Calculated properties

compound	space group	system	method	remark	result
RuIrCu₂Al₈	P422, #89	neutral Cu vacancy defect (next to 8 Al and 2 Ir), 48-atom cell	r²SCAN	-	density of states within about 0.4 eV of the Fermi level 0.398 states/eV per atom
VWCr₂	P4/mmm, #123	neutral vanadium antisite on the W site, 32-atom cell	r2SCAN-L	-	density of states within about 0.4 eV of the Fermi level 0.683 states/eV per atom
Sc₂TiRh₅B₂	P4/mbm, #127	-	PBEsol	-	density of states within about 0.4 eV of the Fermi level 0.294 states/eV per atom
Mg2Rh3Si	Cmmm	-	PBEsol	-	density of states within about 0.4 eV of the Fermi level 0.248 states/eV per atom
NbWCrN₃	Cm, #8	Fe substitutional on Cr, 1 in 4	PBEsol	-	density of states within about 0.4 eV of the Fermi level 0.300 states/eV per atom; spin polarisation near the Fermi level -32.42 %; net spin moment of the cell 0.255 μB; largest spin moment on one atom 2.712 μB
YbCu4Cd	F-43m	-	MS2	doubtful	density of states within about 0.4 eV of the Fermi level 0.484 states/eV per atom
U₂RhSi₃	P6/mmm, #191	-	PBEsol	-	density of states within about 0.4 eV of the Fermi level 1.836 states/eV per atom; spin polarisation near the Fermi level 52.41 %; largest spin moment on one atom 1.793 μB
Nb₄AlC₂P	P6̄m2, #187	-	rMS-RPBEl	-	density of states within about 0.4 eV of the Fermi level 0.369 states/eV per atom
D022 Pd₃In	-	Lu substitutional on Pd (site 1 of 2), 1 in 24	PBEsol	-	density of states within about 0.4 eV of the Fermi level 0.431 states/eV per atom
W₃Ta₂MoAl₂	Pm, #6	-	HSE06	doubtful: the average over energy may be far from the value at the Fermi level itself, and can even change the other way	density of states within about 0.4 eV of the Fermi level 0.448 states/eV per atom
Sr₅Ca₂	C2/m, #12	-	r2SCAN+D3(BJ)-ATM	-	density of states within about 0.4 eV of the Fermi level 1.173 states/eV per atom
Ti2Ni2Cu2InAl	P-4m2	neutral Ti vacancy (8-fold site), 32-atom cell	r²SCAN	-	density of states within about 0.4 eV of the Fermi level 0.558 states/eV per atom
V3P	I-4	-	HSE12s	-	density of states within about 0.4 eV of the Fermi level 0.515 states/eV per atom
YScZn₆	P4/mmm, #123	Li substitutional on Zn (next to 2 Sc, 2 Y and 10 Zn), 1 in 24	r2SCAN+SOC	-	density of states within about 0.4 eV of the Fermi level 0.271 states/eV per atom
Fe3CoPtNi3	Fmmm	neutral Fe vacancy (next to 2 Co, 2 Fe, 6 Ni and 2 Pt), 32-atom cell	r²SCAN	-	density of states within about 0.4 eV of the Fermi level 0.628 states/eV per atom; spin polarisation near the Fermi level -58.56 %; net spin moment of the cell 51.15 μB; largest spin moment on one atom 3.205 μB
Ta₂Mo₂CN	P3̄m1, #164	B substitutional on C, 1 in 4	HSEsol	-	density of states within about 0.4 eV of the Fermi level 0.411 states/eV per atom
HfPd₅Al	P4/mmm, #123	neutral Al antisite on the Pd site (11-fold site), 56-atom cell	PBEsol	-	density of states within about 0.4 eV of the Fermi level 0.146 states/eV per atom
Ti3Sn	Pm-3m	K substituting for Ti, 1 in 24	r²SCAN	-	density of states within about 0.4 eV of the Fermi level 1.296 states/eV per atom
Nb₂W₂S₅Se₃	P1, #1	As substitutional on Se (site 3 of 3), 1 in 6	HSE06	-	density of states within about 0.4 eV of the Fermi level 0.402 states/eV per atom
CoNiCu	P4mm, #99	neutral Co antisite on the Ni site (next to 4 Cu and 8 Ni), 54-atom cell	r²SCAN	-	density of states within about 0.4 eV of the Fermi level 0.832 states/eV per atom; spin polarisation near the Fermi level -64.14 %; largest spin moment on one atom 2.047 μB
LaRh3Ga2	P6/mmm	Ca substituting for La, 1 in 6	PBEsol	-	density of states within about 0.4 eV of the Fermi level 0.514 states/eV per atom
In₃AlAs₃P	P4/mmm, #123	-	MS1	-	density of states within about 0.4 eV of the Fermi level 0.431 states/eV per atom
Pt2Ni2GeSi	P4mm	Co substituting for Ni, 1 in 8	optB88-vdW	-	density of states within about 0.4 eV of the Fermi level 0.237 states/eV per atom
MgAg₃Ga₃	R3̄, #148	neutral Mg interstitial, 28-atom cell	LDA	-	density of states within about 0.4 eV of the Fermi level 0.251 states/eV per atom